Computed values

Ti2AlN MAX phase, crystal structure from r2SCAN
functional: HSE06 + Boltzmann transport with a constant relaxation time
remark: the same calculation in r2SCAN missed its lab check on Hall coefficients for a constant mean free path
ordinary low-field Hall coefficient R_H for B ∥ a at 295 K (negative for electrons): -2.19 ×10⁻¹⁰ m³/C
weak-field ordinary Hall constant at 295 K for a c-axis field (positive if hole-like): -2.46 ×10⁻¹⁰ m³/C
orientationally averaged weak-field ordinary Hall coefficient at 295 K: -2.28 ×10⁻¹⁰ m³/C

CsCl-type IrGa [Pm-3m], r2SCAN structure
functional: HSE06 + Boltzmann transport with a constant relaxation time
remark: the same calculation in r2SCAN missed its lab check on Hall coefficients for a constant mean free path; the mean Hall coefficient's sign depends on the scattering that is assumed
ordinary Hall coefficient R_0 in the weak-field limit at 295 K (negative for electron-like carriers): 3.54 ×10⁻¹⁰ m³/C

cubic Li2PdIn [F-43m], crystal structure from r2SCAN
functional: PBEsol + Boltzmann transport with a constant relaxation time
remark: the same calculation in r2SCAN missed its lab check on Hall coefficients for a constant mean free path; the mean Hall coefficient's sign depends on the scattering that is assumed
ordinary Hall coefficient R_0 in the weak-field limit at 295 K (negative for electron-like carriers): 0.633 ×10⁻¹⁰ m³/C

body-centered cubic strontium, crystal structure from r2SCAN
functional: LAK + Boltzmann transport with a constant relaxation time
remark: the same calculation in r2SCAN missed its lab check on Hall coefficients for a constant mean free path
ordinary Hall coefficient R_0 in the weak-field limit at 295 K (negative for electron-like carriers): 8.83 ×10⁻¹⁰ m³/C